First-principles data

formula  space group  functional  remark  calculated VBM–CBM gap [eV]  expt.
tetragonal ordered Hg<sub>0.25</sub>Zn<sub>0.75</sub>Te  I-42m, tetragonal  HSE06 with spin-orbit coupling  -  1.25  -
tetragonal Be1 Li1 Sb1  P4/nmm, tetragonal  HSE  -  1.07  -
trigonal Ni2 Pd5  P-3, trigonal  r²SCAN  -  0.00  -
tetragonal Mo1 O5 S1  P4/n, tetragonal  r²SCAN  -  1.06  -
orthorhombic As1 Ga1 Te1 Zn1  Pmn2<sub>1</sub>, orthorhombic  r2SCAN+rVV10  -  1.09  -
trigonal La1 Sb1 Te1 Zn1  P-3m1, trigonal  r2SCAN+rVV10  -  0.00  -
tetragonal As1 Mg9 N3 Sb2  P4/mmm, tetragonal  HSE  -  1.66  -
orthorhombic Na1 Ni1 Sn1  Pnma, orthorhombic  OFR2  -  0.00  -
InRe3N6  P6322  r2SCANh  -  1.13  -
monoclinic O6 Ti2 V1  C2/m, monoclinic  HSE  -  2.55  -
orthorhombic Bi3 O1 Sr6  Fmm2, orthorhombic  G0W0 with spin-orbit coupling  -  0.82  -
trigonal C6 O7 Si8  P-31m, trigonal  HSE  -  3.13  -
NiMo2O7  P-1  HSE  -  3.63  -
triclinic Ag1 Ge7 In7 O28 S1  P1, triclinic  HSE  -  1.59  -
hexagonal Mo3 Na1 Se3  P6<sub>3</sub>/m, hexagonal  HSE  -  0.35  -
orthorhombic Li<sub>2</sub>WO<sub>4</sub>·H<sub>2</sub>O  Ama2, orthorhombic  r²SCAN  -  5.78  -
triclinic Ag15 Au1 B16 O32  P1, triclinic  r2SCANh  -  2.46  -
Mn16Ni47B  I4/mmm  r²SCAN  -  0.00  -
monoclinic Sn3 Te5 W1  Pc, monoclinic  HSE06+D3  -  1.18  -
cubic perovskite BaSnO<sub>3</sub>  -  HSE  -  2.49  band gap = 3.1 eV (perovskite)
LuAl26B54  P6/mmm  r²SCAN  -  0.00  -
rhombohedral As1 Dy15 O24  R3, rhombohedral  HSEsol  4f levels left out  4.24  -
tetragonal Al1 O6 Sb1 Si1  P4<sub>2</sub>nm, tetragonal  HSE  -  4.64  -
GaAs  P42/mnm  HSE  -  1.31  GaAs (sphalerite, F-43m): band gap = 1.43 eV (at Γ)